Simulation summary

| compound | space group | system | theory | remark | N(E) within ~0.2 eV of E_F [states/eV per atom] |
|---|---|---|---|---|---|
| monoclinic CaMg3Zn | P21/m, monoclinic | (010) surface, 8.5 Å thick layer | HSE06 hybrid DFT | doubtful | 0.371 |